First-principles data

PBEsol on HSE06 geometries run on bixbyite In2O3 in Ia-3, Bi on In's site, charge +1, spin 1/2, on the In site with 6 O at a mean 2.19 Å, about C2 symmetry, nucleus: In with 6 O at 2.12 to 2.26 Å, 3.42 Å from the atom with the most spin, mean of 2 alike (remark: the sign means little, as η is near 1) finished: CQ(¹¹⁵In) = -83.0 MHz
DD-PBE0 on HSE06 geometries run on gallium mononitride, indium atom occupying a gallium lattice site neighboring a fluorine atom occupying a nitrogen lattice site, charge +1, spin 1/2, about Cs symmetry, nucleus: In with 3 N at 2.12 Å, part of the defect and with the most spin (remark: this charge is never the stable one) finished: CQ(¹¹⁵In) = 236 MHz, atomic spin population (Voronoi partitioning) = 0.310 electrons
PBEsol on HSE06 geometries run on InGaZnO4 in P2/m, vacancy of O, Ga and Zn ordered in rows, charge +1, spin 1/2, on the O site with 3 In and 1 Zn at a mean 2.12 Å, about Cs symmetry, nucleus: In with 6 O at 2.15 to 2.21 Å, 5.81 Å from the atom with the most spin (remark: this charge is never the stable one) finished: CQ(¹¹⁵In) = 148 MHz, atomic spin population (Voronoi partitioning) = 0.003 electrons